Simulation summary

r2SCAN gives Bi2InS4Cl [C2/m] an electron effective mass of 0.30 m₀.